Formula, Symmetry, System, Functional, Remark, Heat of formation [eV per atom], experiment
YInCl6, C2/c, -, rev-vdW-DF2, -, -1.86, -
AlTaNb2W4, C2/m, -, PET-OMat-S (machine-learned potential), -, -0.02, -
AuAg5Sn6, P-3m1, -, LDA, -, -0.07, -
YbZn2P2, P-3m1, -, GGA-PBEsol, -, -0.74, -
AgAu3Sb, C2/c, -, LDA, doubtful: it includes the strain energy of another functional's geometry, 0.03, -
Pt2Cu2Ga, R-3m, -, WC, doubtful: it includes the strain energy of another functional's geometry, -0.08, -
SrTiH4, R-3m, -, PET-MAD-S 1.6 (machine-learned potential), -, -0.35, -
copper(II) oxide, Cmce, relaxed from Cmc2_1, LDA, doubtful: it includes the strain energy of another functional's geometry, -0.61, "CuO (monoclinic, C2/c): formation enthalpy -155.2 kJ/mol, or -0.8043 eV/atom (298 K)"
Mn2Pd4InBi, R-3m, -, MACE-MPA-0 (machine-learned potential), -, -0.30, -
ZnInBiTe, R3m, -, GGA-PBEsol, -, -0.10, -
ZrNbAg6, Amm2, -, r²SCAN, -, 0.22, -
NbSn3Se7Te, P3m1, -, rev-vdW-DF2, -, -0.25, -